compound & case & functional & remark & total energy relative to the AbBcA BaCcB stacking [meV per unit cell] & vertical separation between the closest atomic planes of neighboring layers [Å] \\
\hline
bilayer of α-In2Se3 (fourfold side up) on α-In2Se3 (fourfold side down) in AbBcA AcBbA stacking & site order: bottom to top, uppercase = anion & r2SCAN+rVV10 & not checked against measurements; a layer's own planes slip at some shifts, so it may keep its form only by symmetry & 99.90 & 3.888 \\